First-principles data

Task: estimate the DFT-PBEsol result for the (0001) face of palladium indium boride (Pd₈InB) (space group P3̄m1).
Answer: work function 4.96 eV

Q: What does DFT (r2SCAN) give for a Hf₈ON₂(100) slab (space group C2/m)?
A: The work function is 3.47 eV.